DFT results

Within rev-vdW-DF2//r2SCAN+rVV10, the reaction N-H* + N-Ga(NH2)2* → (N)2Ga(NH2)* + NH3 (condensation; following N-H* + GaMe3 → N-GaMe2* + CH4 and then N-GaMe2* + NH3 → N-GaMe(NH2)* + CH4 and then N-GaMe(NH2)* + NH3 → N-Ga(NH2)2* + CH4; the grafted Ga is bonded to one N and one NH2 of the surface) on AlN(10-10), with one NH2 on each top Al and one H on each top N (0.93 nm² cell) (remark: not checked against measurements) is found to have a reaction energy with products at infinite separation of 1.77 eV, a best-site reaction energy, products separated of 1.38 eV, a ΔEr to the adsorbed product state, prior to desorption of 0.41 eV and an E_des (product) of 1.36 eV.
The etch step *GaCl + Cl2(g) → *GaCl-Cl + Cl (on 1 N), where Cl is shared with Ga (Cl2 splitting its Cl-Cl bond; once the site has reacted with 1 Cl2) on clean GaN(101̄0) (0.99 nm^2 surface supercell) was studied in rev-vdW-DF2//r2SCAN+rVV10 (remark: not checked against measurements; other bonds change too; the product is barely a minimum; the product isn't quite the equation's), where its reaction energy from the separated reactants to the product equals -2.17 eV.
the dissociation of adsorbed SiI₂N(CH₃)₂ to adsorbed N(CH₃)₂ and SiI₂ on Si-terminated HfSi(210) (lattice constants b < c < a) was studied in r2SCAN+rVV10//rev-vdW-DF2 (remark: not checked against measurements), where its reaction energy relative to isolated adsorbed species, without coadsorbate interactions equals 0.25 eV.
Within r2SCAN+rVV10//rev-vdW-DF2, the reaction Cu(Me-amd)* → Cu(CH3NC(CH2)NCH3)* + H* on Al/Cu-terminated θ-CuAl2(101) (Me-amd: N,N'-dimethylacetamidinate) (remark: this method puts whole depositions too far uphill) is found to have a reaction energy relative to isolated adsorbed species, without coadsorbate interactions of 0.71 eV.
The reaction SiCl3* → SiCl2* + Cl* (further dissociation; following Si2Cl6 → SiCl3* + SiCl3*; the grafted Si is bonded to one O of the surface; SiCl3 = trichlorosilyl) on bare α-Al2O3(0001) (1.37 nm² cell) was studied in ωB97M-V//r2SCAN+rVV10 (remark: not checked against measurements; the initial surface has a lower form), where its reaction energy ΔE equals -1.94 eV.
SiH₃CH₃(a) → CH₃(a) + SiH₃(a) on Si-terminated CoSi₂(111) with 3.6 adsorbed CO per nm² (cell cross-section 1.12 nm^2) was studied in r2SCAN+rVV10//rev-vdW-DF2 (remark: not checked against measurements), where its reaction energy relative to isolated adsorbed species, without coadsorbate interactions equals -0.67 eV.
Within RPBE//r2SCAN+rVV10, the etch step (*As)2(*AsF)GaF → the surface without it + GaF(g) (GaF leaving; once the site has reacted with 1 F2) on clean GaAs(110) surface (supercell cross-section 1.35 nm²) (remark: not checked against measurements; it's only for a move to another site) is found to have an energy change to the adsorbed products prior to desorption of 0.96 eV.
Within RPBE//rev-vdW-DF2, the reaction IrF₂* + H* → IrF* + HF* on the Ir(100) surface (remark: this method puts whole depositions too far uphill) is found to have a reaction energy relative to isolated adsorbed species, without coadsorbate interactions of -0.40 eV.
Within optB88-vdW//rev-vdW-DF2, *Ni(C₂H₅)Cl → *NiCl + *C₂H₅ on the Al-terminated (101̄1) facet of Ni₂Al₃ (remark: this method puts whole depositions too far uphill) is found to have a reaction energy relative to isolated adsorbed species, without coadsorbate interactions of -0.40 eV.
The ligand transfer Cl* + HI → I* + HCl, which hands I to a top Hf atom (originally bonded to 4 O and 3 Cl) on m-HfO₂(1̄11) chlorinated to 9.2 Cl per nm² (1.31 nm^2 surface supercell) was studied in ωB97M-V//r2SCAN+rVV10 (remark: not checked against measurements; a far lower form of the product probably exists; includes the strain of a crowded layer), where its energy of the adsorbed product state with respect to the separated reactants equals 1.11 eV.
the reaction RuCl2(CO)* → RuCl(CO)* + Cl* on Al/Ru-terminated RuAl(110) was studied in optB88-vdW//rev-vdW-DF2 (remark: this method puts whole depositions too far uphill), where its reaction energy relative to isolated adsorbed species, without coadsorbate interactions equals -0.16 eV.
The reaction O-SiH2(NEt2)* + O3 → O-SiH2(NEtCHMe-OOOH)* (oxidant's insertion; following O-H* + SiH2(NEt2)2 → O-SiH2(NEt2)* + HNEt2; the grafted Si is bonded to one O of the surface) on hydroxylated α-cristobalite SiO₂(101) with 4.9 single silanols per nm² (periodic surface cell, 1.63 nm²) was studied in RPBE//r2SCAN+rVV10 (remark: not checked against measurements), where its reaction energy at the most stable site found, from separated reactants to product equals -1.58 eV.
Within RPBE//rev-vdW-DF2, CH₃OH* → CH₃* + OH* on Rh(111) precovered with 11.9 F atoms/nm² (cell cross-section 1.01 nm^2) (remark: not checked against measurements) is found to have a reaction energy relative to isolated adsorbed species, without coadsorbate interactions of 1.48 eV.
Within rev-vdW-DF2//r2SCAN+rVV10, the ligand transfer F* + AlCl(CH3)2 → Cl* + AlF(CH3)2, which hands Cl to a top Mg atom (originally bonded to 5 F) on MgF2(110) (1.58 nm² cell) (remark: not checked against measurements; the ligand ends on another atom) is found to have a reaction energy ΔE = E(separated products) − E(separated reactants) of 0.17 eV.
the reaction NiCl₂* + H* → NiCl* + HCl* on Al/Ni-terminated NiAl(110) precovered with 12.8 H per nm² (cell cross-section 0.94 nm^2) was studied in RPBE//rev-vdW-DF2 (remark: this method puts whole depositions too far uphill; the layer rearranges into a higher form than its reference, and a lower one may exist), where its reaction energy relative to isolated adsorbed species, without coadsorbate interactions equals 0.45 eV.
Within r2SCAN+rVV10, the ligand transfer F* + TiCl4 → Cl* + TiFCl3, which hands Cl to the added Al atom (originally bonded to 5 F; already with 2 Cl in place of as many F) on α-AlF3(01-12) with one added AlF3 unit (1.92 nm² cell) (remark: not checked against measurements; other bonds change too; the product has a lower form) is found to have a reaction energy ΔE = E(separated products) − E(separated reactants) of 0.93 eV and a reaction energy of the product desorption step of 2.16 eV.
Within r2SCAN+rVV10, the etch step *OH + *OH → *O + H2O(g) (H2O forming from OH and a neighbouring OH; once the site has reacted with 2 HF) on clean bixbyite In₂O₃(111) surface (supercell cross-section 1.78 nm²) (remark: not checked against measurements; other bonds change too; the initial surface may have a lower form) is found to have a reaction energy (to the separated products, at the best site found) of 1.90 eV.
Within r2SCAN+rVV10//rev-vdW-DF2, the reaction Ni(EtCp)* → Ni(cyclo[C(CHCH3)CHCHCHCH])* + H* on Ni/Si-terminated NiSi(010) (axes b < a < c) (remark: this method puts whole depositions too far uphill; a bond is so stretched that an adsorbate may be little more than its pieces) is found to have a reaction energy relative to isolated adsorbed species, without coadsorbate interactions of -0.63 eV.
the reaction Mo((CH3)3CN)2(N(CH3)2)* → Mo((CH3)3CN)2* + N(CH3)2* on Mo/Si-terminated tetragonal MoSi2(110) was studied in rev-vdW-DF2 (remark: this method puts whole depositions too far uphill), where its reaction energy relative to isolated adsorbed species, without coadsorbate interactions equals -0.13 eV.
The reaction N-SiH2Cl* + N → N-SiHCl* + NH (hydrogen abstraction by a radical; following N-H* + SiH2Cl2 → N-SiH2Cl* + HCl; the grafted Si is bonded to one NH of the surface) on β-Si3N4(0001) with 6.0 NH2 and 6.0 NH per nm² (1.50 nm² cell) was studied in RPBE//r2SCAN+rVV10 (remark: not checked against measurements), where its reaction energy after byproduct desorption, relative to the separated reactants equals 0.04 eV, its pre-desorption reaction energy E_rxn (vs. separated reactants) equals 0.06 eV and its energy cost of releasing the product molecule from the surface into the gas phase equals -0.02 eV.
Within HSE06-D3(BJ)//r2SCAN+rVV10, the etch step (*Ge)(*GeF)2GeF + H(g) → (*GeF)2GeHF + *Ge• (H• breaking the Ge-Ge back bond) on Ge(110), with one F on each top Ge atom (1.36 nm² cell) (remark: not checked against measurements) is found to have a reaction energy from the separated reactants to the product of -1.19 eV.
Within RPBE//rev-vdW-DF2, SiHCl₃(ads) → SiHCl₂(ads) + Cl(ads) on acac-precovered (2.6 nm⁻²) Co/Si-terminated CoSi(100) (1.56 nm² cell, acac: acetylacetonate) (remark: not checked against measurements) is found to have a reaction energy relative to isolated adsorbed species, without coadsorbate interactions of -0.12 eV.
Within r2SCAN+rVV10//rev-vdW-DF2, the surface reaction SiH₄* + I* ⟶ SiH₃* + HI* over Si-terminated Mo₃Si(110) with 5.9 nm⁻² of preadsorbed I (cell cross-section 1.35 nm^2) (remark: not checked against measurements; an adsorbed state may be short-lived) is found to have a reaction energy relative to isolated adsorbed species, without coadsorbate interactions of 0.31 eV.
Within optB88-vdW//rev-vdW-DF2, the reaction Sc(MeCp)* + H* → Sc* + MeCpH* on Sc/Si-terminated ScSi(010) (axes c < a < b) (MeCpH: 1-methylcyclopentadiene) (remark: this method puts whole depositions too far uphill) is found to have a reaction energy relative to isolated adsorbed species, without coadsorbate interactions of 1.77 eV.
Within r2SCAN+rVV10//rev-vdW-DF2, dissociation of adsorbed N₂H₄ into 2 adsorbed NH₂ on Ru(0001) at a Cl precoverage of 5.9 nm⁻² (cell cross-section 1.02 nm^2) (remark: not checked against measurements) is found to have a reaction energy relative to isolated adsorbed species, without coadsorbate interactions of -1.09 eV.
Within rev-vdW-DF2//r2SCAN+rVV10, the etch step *SnF2 + HCl(g) → *SnF2-Cl + H (on 1 O) (HCl splitting its H-Cl bond) on fluorinated rutile SnO₂(110) (4.7 nm⁻² terminal F, 4.7 nm⁻² bridging F) (initial Sn coordination: O at 2.02, O at 2.02, O at 2.03, O at 2.03, F at 2.08, F at 2.08 Å, lateral cell area 1.29 nm²) (remark: not checked against measurements; sensitive to the slab's thickness) is found to have a reaction energy from separated reactants to product of 1.03 eV.
the surface step AlH(CH₃)₂* + CuI* → AlH(CH₃)₂I* + Cu* on the Al/Cu-terminated (001) surface of η2-CuAl, indexed with b < c < a was studied in r2SCAN+rVV10//rev-vdW-DF2 (remark: this method puts whole depositions too far uphill), where its reaction energy relative to isolated adsorbed species, without coadsorbate interactions equals 0.85 eV.
The reaction Ge-O + CH3OH → Ge-OCH3 + H-O of one molecule with one Ge-O bond in amorphous GeO2 (lowest found in a search over such bonds) was studied in PBE0-D3(BJ) on r2SCAN+rVV10 geometries (remark: the same calculation in r2SCAN+rVV10 missed its lab check on reaction energies; a learned potential made the glass; the attacked bond doesn't fully break), where its energy change on reaction, starting from the free gas and the gas-free glass (negative when favoured) equals -0.62 eV.
the reaction Cu(P(CH3)3)(Cp)* + O* → Cu(P(CH3)3)* + cyclo[CH(O)CHCHCHCH]* on Cu(111) was studied in optB88-vdW//rev-vdW-DF2 (remark: this method puts whole depositions too far uphill), where its reaction energy relative to isolated adsorbed species, without coadsorbate interactions equals 0.43 eV.
Within optB88-vdW//rev-vdW-DF2, CH₃C(C)CH(a) → CH₃CCH(a) + C(a), CoAl(110), Al/Co termination (remark: not checked against measurements) is found to have a reaction energy relative to isolated adsorbed species, without coadsorbate interactions of -0.63 eV.
Within optB88-vdW//rev-vdW-DF2, the reaction SiH3Cl* → SiH3* + Cl* on Ru/Si-terminated CsCl-type RuSi(110) precovered with 7.2 Cl per nm² (0.97 nm² cell) (remark: not checked against measurements; the layer rearranges into a higher form than its reference, and a lower one may exist) is found to have a reaction energy relative to isolated adsorbed species, without coadsorbate interactions of 0.26 eV.
The etch step (*Si)2CF2 + F(g) → (*Si)CF3 + *Si• (F• breaking the C-Si back bond, from the C side; once the site has reacted with 1 F2; C in place of the reacting Si atom) on Si(100)-(2×1) surface with every surface dimer terminated by one F per atom (1.18 nm^2 surface supercell) was studied in rev-vdW-DF2//r2SCAN+rVV10 (remark: not checked against measurements; its electronic state is in doubt), where its reaction energy from the separated reactants to the product equals -2.84 eV.